| Crystal | System | Theory | Remark | Result |
|---|---|---|---|---|
| α-quartz SiO2(0001) with 9.7 geminal silanols per nm² | reaction O-H* + HfCl4 → O-HfCl3* + HCl (first ligand exchange), 1.44 nm² cell | RPBE//r²SCAN+rVV10 | r2SCAN+rVV10 missed its lab check on barriers; a higher saddle may lie on the way | activation barrier (from the adsorbed state) 0.55 eV; transition-state energy (relative to the separated reactants) 1.02 eV; reverse barrier (from the adsorbed products) 0.26 eV; overall barrier (largest rise from any state to a later one, desorption included) 1.02 eV |
| Si(100)-(2×1), with one H on each dimer atom | etch step (*Ge)2(*GeH)SiF + HF(g) + H2O(g) → (*Ge)(*GeH)SiF2 + *GeH + H2O(g) (HF breaking the Si-Ge back bond, with H2O as the proton's relay; Ge in place of three of the site's Si neighbours), 1.18 nm² cell | RPBE//r²SCAN+rVV10 | r2SCAN+rVV10 missed its lab check on barriers; a higher saddle may lie on the way; the saddle covers only a later part of the step | activation barrier (from the adsorbed state) 1.14 eV; transition-state energy (relative to the separated reactants) 1.11 eV |